## Mo(N(CH3)2)3 adsorbed on Mo(111)
RPBE//rev-vdW-DF2 results
remark: the same calculation in rev-vdW-DF2 missed its lab check
reaction energy to form it from solid molybdenum and gaseous CH4, NH3 and H2: 5.39 eV